Simulation summary

Task: estimate the r2SCAN+rVV10//rev-vdW-DF2 result for the reaction Ir(CH2CHCHCH2)(Cp)* → Ir(CH2CHCCH2)(Cp)* + H* on Ir(111) precovered with 7.4 O per nm² (1.61 nm² cell) (remark: the same calculation in rev-vdW-DF2 missed its lab check on clean surfaces' barriers).
Answer: activation energy (E$_a$) relative to the adsorbed reactant state 0.58 eV and change in apparent activation energy relative to the clean surface, both measured from the gas phase 0.14 eV